Q: What does LAK on r²SCAN geometries give for a Zn atom (bonded to 5 O; 3.44 Å from the defect) at interstitial H (charge +1; as a hydroxyl; nearest metals Zn at 2.3 Å, Ga at 2.4 Å, Zn at 2.4 Å, In at 2.6 Å and Zn at 2.7 Å) in a-InGaZnO4 cooled at a rate of 3 × 10¹² K/s (remark: such values missed their lab check; a learned potential made the glass)?
A: The ⁶⁷Zn quadrupolar coupling constant C_Q is 27.5 MHz.